- gaseous IrH2⁺, triplet, cation of: iridium dihydride: ωB97X-D3(BJ) zero-point energy 0.338 eV
- gaseous F3NO⁺, doublet, in loosely held pieces, cation of: trifluoramine oxide: ωB97X-D3(BJ) zero-point energy 0.398 eV, lowest harmonic wavenumber 60 cm-1, highest harmonic wavenumber 1991 cm-1
- gaseous Zr(iPr)Cl3, name: trichloro(isopropyl)zirconium: ωB97X-D3(BJ) zero-point energy 2.612 eV
- gaseous CoCl(CO), name: carbonylchlorocobalt: ωB97X-D3(BJ) zero-point energy 0.244 eV, lowest harmonic wavenumber 60 cm-1, highest harmonic wavenumber 2196 cm-1
- gaseous AlH(nBu), name: butylhydridoaluminium: ωB97X-D3(BJ) zero-point energy 3.498 eV
- gaseous BMeF2⁺, doublet, cation of: difluoro(methyl)borane: ωB97X-D3(BJ) (remark: a structure keeps a stray imaginary mode) zero-point energy 1.158 eV, highest harmonic wavenumber 3244 cm-1
- gaseous InH2(OEt)⁺, doublet, cation of: ethoxodihydridoindium: ωB97X-D3(BJ) zero-point energy 2.171 eV
- gaseous GeCl3(NH2)⁻, doublet, anion of: aminotrichlorogermane: ωB97X-D3(BJ) zero-point energy 0.795 eV, lowest harmonic wavenumber 74 cm-1, highest harmonic wavenumber 3659 cm-1
- gaseous La(OMe)2, name: dimethoxolanthanum: ωB97X-D3(BJ) zero-point energy 2.227 eV
- gaseous Mg(NH2)(OiPr), name: amido(isopropoxo)magnesium: ωB97X-D3(BJ) zero-point energy 3.329 eV
- gaseous WEtF5⁺, doublet, cation of: ethylpentafluorotungsten: ωB97X-D3(BJ) zero-point energy 2.057 eV
- gaseous Cu(OH)⁺, doublet, cation of: hydroxocopper: ωB97X-D3(BJ) zero-point energy 0.293 eV